Calculated properties

| crystal | space group | system | method | remark | result |
|---|---|---|---|---|---|
| low-density non-crystalline InGaZnO4 (mass density 5.24 g/cm³) | - | Zn atom (bonded to 4 O; 3.86 Å from the defect) at an O vacancy holding one H (charge -1; as H on metal; the missing O was bonded to 2 In and 2 Zn; nearest metals In at 1.5 Å, In at 2.1 Å, Zn at 2.5 Å, Zn at 2.6 Å and Ga at 3.9 Å) | r2SCAN | such values missed their lab check; a learned potential made the glass; metals trap two of the electrons, and in HSE06 such forms are almost never as stable as charge +1 | zinc-67 quadrupolar coupling C_Q -8.4 MHz; quadrupolar asymmetry 0.22 |
| polar orthorhombic (Pca21) ZrO2 with La on 6.25% of the cation sites and W on 3.12% of the cation sites | - | stress-free, one quasi-random Zr29La2WO64 cell | r2SCAN+rVV10 | - | mean qB(La) 2.15 e; mean qB(Zr) 2.69 e; mean qB(W) 3.13 e; mean qB(O) -1.33 e |
| an O vacancy with added S near the interface of amorphous Al2O3 on amorphous InGaZnO4 | - | 5.1 Å into the amorphous Al2O3 from interface 1 | TASK | one site in one model; one charge is only metastable; the same calculation in HSE06 missed its lab check | (+3/+2) charge transition level above the VBM of amorphous InGaZnO4 -0.54 eV |
| monoclinic HfO2 | P21/c | interstitial H next to interstitial H, charge -1, spin 1/2, about Ci symmetry | HSE06 | this charge is never the stable one | total net spin on hydrogen atoms 0.42 electrons; total net spin on hafnium atoms 0.37 electrons; total net spin on oxygen atoms 0.20 electrons |
| β-Si3N4(0001) with 6.0 NH2 and 6.0 NH per nm² | - | band of the rock of NH2 bonded to Si (3 modes per cell) at the reacting site before the step N-H* + HfCp(NMe2)3 → N-Hf(C5H5)(NMe2)2* + HNMe2, 1.5 nm² cell | rev-vdW-DF2 | not checked against measurements | infrared intensity per cell for polarization perpendicular to the surface 3.1 km/mol |
| clean Mo(110) | - | surface Mo atom (bonded to 10 Mo, and to Mo and Cl of the adsorbate; 0.1 Å above the adsorbate-free surface's top heavy atom; one of 2 alike) beside reacted MoOCl4 (split into ClMoO (on Mo) and 3 × Cl (on Mo)), coverage 0.89 per nm² | RPBE ΔSCF on r2SCAN+rVV10 geometries | its lab check passed, but had no case like this; other products may be lower | Mo 3d5/2 XPS peak position on a Fermi-referenced binding-energy scale calibrated with one measured line 227.83 eV; ΔEB(Mo 3d5/2) relative to the substrate line -0.07 eV |
| monoclinic ZrO2 | P21/c, no. 14 | Ge_Zr-O_i pair, charge -2, on the O site with 3 Zr at 2.05 to 2.16 Å, atom: Zr with 8 O at 2.06 to 2.48 Å, 1.9 Å from the defect | HSE06 ΔSCF on r2SCAN geometries | such values missed their lab check, which had only other elements | Zr 3d BE shift vs. pristine crystal -0.69 eV |
| gas-phase dissociative ionization e⁻ + WOF4(NHMe2) → WOF3(NHMe2)⁺ + F + 2 e⁻ | - | - | ωB97M-V//ωB97X-D3(BJ) | not checked against measurements | 0 K thermochemical limit for the reaction 12.16 eV |